First-principles data

non-crystalline Ga-Zn oxide of metal composition Ga:Zn = 1:1, O atom (neighbours Ga at 1.83 Å (which has 5 O), Ga at 1.88 Å (5 O), Zn at 1.93 Å (5 O); 3.88 Å from the defect) at interstitial H (charge -1; as H on metal; nearest metals Zn at 1.6 Å, Ga at 2.2 Å, Ga at 2.4 Å, Ga at 2.9 Å and Ga at 3.0 Å); r2SCAN meta-GGA (remark: such values missed their lab check; a learned potential made the glass; usually not the lowest form at this charge); C_Q (e²qQ/h) of ¹⁷O 4.06 MHz; asymmetry parameter of the nuclear quadrupole interaction 0.81
near-surface H out-diffusion in Ir(100), 1.7 H atoms/nm², from its most stable site 2.15 to 4.3 Å deep to that up to 2.15 Å deep, no tunneling; RPBE + harmonic transition-state theory on rescaled rev-vdW-DF2 geometries and vibrations (remark: the real surface reconstructs, unlike this one); decimal logarithm of the rate constant k in reciprocal seconds at 200 °C 6.8; decimal logarithm of the rate constant k in reciprocal seconds at 300 °C 7.7; decimal logarithm of the rate constant k in reciprocal seconds at 400 °C 8.4
clean C54-TiSi2(001), C atom (in C12H29N3Ta; bonded to N and 3 C) of reacted Ta(NtBu)(NEt2)3 (split into C12H29N3Ta (on Si and Ti) and C4H10N (on Si and Ti)), coverage 0.64 per nm²; PBEsol ΔSCF on r2SCAN+rVV10 geometries (remark: not checked against measurements; the thin slab distorts; the surface is metastable, as it has a lower form; other products may be lower); core-level C 1s binding-energy shift (relative to C bonded to N and 3 C in gaseous Ta(NtBu)(NEt2)3, after adding the adsorbate-free surface's work function) -0.73 eV
aqueous-phase Si-O bond-breaking reaction between the HF2⁻ anion and Si(OH)2F-OH, 3 further explicit waters, etchant at 1 mol/L, associative path; ωB97M-V/SMD//B3LYP-D4 (remark: this method missed its lab check); overall free-energy barrier ΔG‡ (25 °C, largest climb from the reactants or any earlier minimum) 29.3 kJ/mol; common logarithm of the transition-state theory (TST) rate per bond per second in 1 molar etchant at 25 °C 7.7; log10 k_Eyring (second order, per bond, k in L mol⁻¹ s⁻¹, dilute limit, 25 °C) 7.7
SiO2(101) (α-cristobalite, single SiOH: 4.9 nm⁻²), C atom (in C9H24HfN3; bonded to 2 H, N and C; one of 3 alike) of the adsorbed product of the step O-H* + Hf(NEtMe)4 → O-Hf(NEtMe)3* + HNEtMe, coverage 0.61 per nm²; PBEsol ΔSCF on r2SCAN+rVV10 geometries (remark: its lab check passed, but had no case like this; the product may have lower forms); binding energy E_b of the carbon 1s level with respect to the vacuum level of the surface without adsorbates (calibrated to one measured line) 290.82 eV
amorphous indium gallium zinc oxide with an atomic ratio of In:Ga:Zn = 2:1:1, 11 O atoms (those within 4 Å of the defect) at interstitial H (charge -1; as H on metal; nearest metals In at 1.8 Å, Zn at 1.9 Å, Zn at 1.9 Å, Zn at 2.3 Å and Ga at 3.2 Å); r2SCAN meta-GGA (remark: not checked against measurements; a learned potential made the glass; usually not the lowest form at this charge; without the cell's charged background, about 0.2 eV higher per unit of positive charge); mean O 1s binding energy shift in the initial-state approximation, relative to the same atoms without the defect -0.13 eV
amorphous InGaZnO4, O atom (neighbours In at 2.11 Å (which has 5 O), In at 2.12 Å (5 O), In at 2.13 Å (5 O); 2.81 Å from the defect) at an O vacancy (charge 0; the missing O was bonded to 1 In, 1 Ga and 1 Zn; nearest metals Ga at 1.7 Å, Zn at 1.8 Å, In at 2.4 Å, Zn at 3.2 Å and In at 3.4 Å); LAK on r2SCAN geometries (remark: such values missed their lab check; a learned potential made the glass); C_Q (e²qQ/h) of ¹⁷O 5.48 MHz; asymmetry parameter of the nuclear quadrupole interaction 0.46
AlN(10-10), with one F on each top Al and one H on each top N, Hf atom (bonded to 4 Cl, and to 2 F of the surface) of intact adsorbed HfCl4, coverage 1.08 per nm²; HSE06 ΔSCF on r2SCAN+rVV10 geometries (remark: its lab check passed, but had no case like this; its calibration, in a metal, may not carry over; less sure for a transition metal in a compound); binding energy E_b of the hafnium 4f7/2 level with respect to the vacuum level of the surface without adsorbates (calibrated to one measured line) 23.11 eV
gallium mononitride, vacancy–H complex (V_Ga–H_i), charge 0, spin 1, about Cs symmetry, nucleus: Ga with 4 N at 1.93 to 1.94 Å, 1.94 Å from the atom with the most spin, mean of 2 alike; HSE06 hybrid DFT (remark: the isotropic part lacks core polarization); ⁶⁹Ga principal hyperfine coupling constant (smallest in magnitude) -44.3 MHz; middle principal value of A(⁶⁹Ga) by magnitude -49.2 MHz; ⁶⁹Ga principal hyperfine coupling constant (largest in magnitude) -50.5 MHz
reaction W(N(CH3)2)* → W(CH3NCH2)* + H* on Si-terminated tetragonal WSi2(112); r2SCAN+rVV10//rev-vdW-DF2 (remark: the same calculation in rev-vdW-DF2 missed its lab check; the barrier may be too low, as DFT didn't follow the whole path); activation energy (E_a) relative to the adsorbed reactant state 0.93 eV
ZnO:Nb (P63mc, [Nb] = 1.2×10²¹ cm⁻³, 2.78% of Zn sites), periodic array of neutral dopants, at the undoped r2SCAN lattice, site symmetry m, no spin-orbit coupling; LAK on r2SCAN geometries (remark: not checked against measurements; another form is close in energy, and other methods may prefer it); VBM shift upon doping, with host-core alignment -0.027 eV; spectral weight retained by the valence band edge 86 %; niobium character of the valence band edge 0.1 %; spin splitting at the top of the valence band (E_minority − E_majority) 0.004 eV; doping-induced conduction band edge shift (aligned at the host cores) 0.008 eV; Bloch character retained by the conduction band edge 97 %
Ti(CH3CH(CH3)O)3 adsorbed on Al-terminated Al3Ti(110); rev-vdW-DF2 (remark: this method missed its lab check); formation energy (reference phases: Ti(s), CH4(g), H2O(g), H2(g)) 0.61 eV
gaseous MoBr3⁻, quintet, anion of: molybdenum tribromide; ωB97X-D3(BJ); shortest Mo–Br bond length (central atom to ligand) 2.482 angstrom; maximum Mo–Br distance (central atom to ligand) 2.531 angstrom; smallest ∠(Br–Mo–Br) 106 °; largest Br–Mo–Br bond angle 148 °
the reaction Ru(C2H5)(Cp)* → Ru(C2H5)* + (Cp)* on Ru(0001); rev-vdW-DF2 (remark: this method missed its lab check); activation energy (E_a) relative to the adsorbed reactant state 0.38 eV
isolated Na⁰–Si⁰ atom pair, lowest electronic state found, relative to the separate atoms; scalar-relativistic MP2 (remark: not checked against measurements); interaction energy at a separation of 2.4 Å -1.227 eV
gaseous MoMeF3, name: trifluoro(methyl)molybdenum; ωB97X-D3(BJ); ZPE correction 1.139 eV; lowest harmonic vibrational wavenumber 112 cm⁻¹; max. harmonic vib. freq. 3138 cm⁻¹